According to vdW-DF-cx, Ge2TeI2 (P-3m1) has a formation energy of -0.22 eV per atom.
At the r²SCAN+rVV10 level, KNa2NiGe3 (Cmcm) shows a formation energy of -0.17 eV per atom.